DFT results

1. Al–F bond scission on Al-terminated NiAl(100) (*Al(CH3CH(CH2)CH3)F2 → *Al(CH3CH(CH2)CH3)F + *F): rev-vdW-DF2 transition-state Al–F bond length for the bond being broken 3.13 angstrom, TS imaginary mode frequency with a frozen slab (absolute value) 50 1/cm, total net Bader charge of the adsorbed species in the TS geometry -1.57 e, ΔE_ZPE‡ for the forward reaction -0.02 eV